Simulation summary

When the ligand transfer F* + SiHCl(CH3)2 → H* + SiFCl(CH3)2, which hands H to a top Al atom (originally bonded to 3 O and 3 F) on fluorinated α-Al2O3(0001), with 15.3 F per nm² (1.37 nm² cell) is calculated with r²SCAN+rVV10 (remark: this method missed its lab check on barriers), the activation barrier (from the adsorbed state) is 3.00 eV, the transition-state energy (relative to the separated reactants) is 2.71 eV, the reverse barrier (from the adsorbed products) is 2.32 eV and the overall barrier (largest rise from any state to a later one, desorption included) is 3.00 eV.
When gaseous InI3 (name: indium triiodide) is calculated with ωB97M-V without VV10//ωB97X-D3(BJ), the dipole moment is 0.01 D.
When the N_O defect in a-In-Zn-O (In/Zn = 1/5) (O site with Zn nearest neighbors at 1.93, 1.99, 2.04 and 2.07 Å before doping, EC − EF = 0, energies referred to ½N2 and ½O2) is calculated with DD-PBE0 (remark: a learned potential made the glass; not checked against measurements, and a related check on crystals missed; one site in one model), the formation energy (charge +1) is 5.29 eV and the formation energy (charge -1) is 4.17 eV.
When InGaZnO4 (R3m) with Zr on 25% of the Zn sites (3.1×10²¹ cm⁻³) (crystal with Ga and Zn in separate layers, periodic array of neutral dopants, at the undoped r2SCAN lattice, no spin-orbit coupling) is calculated with TASK on r²SCAN geometries (remark: not checked against measurements), the calculated band gap of the undoped host is 2.669 eV.
When a vacancy of O next to a vacancy of Zn in wurtzite ZnO (P63mc) (in its lowest form at each charge) is calculated with DD-r²SCAN (remark: not checked against measurements), the transition level above valence band (+2/+1) is 0.53 eV, the pressure coefficient of the transition level's height above the valence band (+2/+1) is -29 meV/GPa and the pressure coefficient of the transition level's depth below the conduction band (+2/+1) is 44 meV/GPa.
We ran PBEsol on r²SCAN geometries on aluminum interstitial in amorphous Ni50Ta50 (initially placed in the largest voids and relaxed, averaged over sites) (remark: the same calculation in r2SCAN missed its lab check; a learned potential made the glass; single hops understate the barrier to diffusion) and found that its barrier of the easiest single hop is 1.14 eV.
We ran PBEsol + Boltzmann transport with a constant relaxation time on SrMg (Pm-3m) (r2SCAN structure) (remark: the same calculation in r2SCAN missed its lab check on Hall coefficients for a constant mean free path) and found that its ordinary weak-field Hall coefficient at 295 K (negative if electron-like) is 2.30 ×10⁻¹⁰ m³/C.
We ran ωB97M-V/SMD//B3LYP-D4 on the attack by the O atom of aqueous NH2OH on In2O3 (modeled by the In(OH)2(H2O)-OIn(OH)2(H2O) cluster) with rupture of the In–O bond (3 added explicit waters, c(etchant) = 1 mol/L, via initial addition of the new group to the metal) (remark: this method missed its lab check; the metal has fewer neighbors than in many solids, so may react far more easily than its film; the metal may hold too few waters; ωB97M-V's barriers on metals are below measured ones; forms with a further bridge, which can be much lower, were left out) and found that its gas-phase electronic part of the Gibbs energy barrier at 25 °C is 93.7 kJ/mol, its continuum solvation part of the Gibbs energy barrier at 25 °C is -39.7 kJ/mol, its zero-point part of the Gibbs energy barrier at 25 °C is -4.2 kJ/mol, its thermal enthalpy part of the Gibbs energy barrier at 25 °C is -0.6 kJ/mol and its entropic (-TΔS) part of the Gibbs energy barrier at 25 °C is 0.3 kJ/mol.